tetragonal Au4Ca2CuGa3 [P-4m2] / r2SCAN / Cu 3d PDOS per atom integrated over occupied states 9.8 / band center ε_3d − EF of occupied Cu states -2.49 eV / Au 5d PDOS per atom integrated over occupied states 9.6 / band center ε_5d − EF of occupied Au states -5.18 eV / Ga 4s PDOS per atom integrated over occupied states 1.5 / band center ε_4s − EF of occupied Ga states -6.57 eV
Rb3Ag3P2 [R-3m] / r2SCAN+rVV10 / effective mass of electrons 0.37 m_e